crystal & space group & theory & formation energy [eV/atom] \\
\hline
In$_2$PtSe$_5$ & R$\bar{3}$m & r2SCAN+rVV10 & -0.6 \\
Ru$_2$TeO$_6$ & P4$_2$/mnm & HSE06 & -1.0 \\
AlZnNaN$_2$ & P2/m & r2SCAN & -0.7 \\
Mn$_7$Ca$_6$NaTe$_{14}$ & P$\bar{3}$ & r2SCAN & -1.1 \\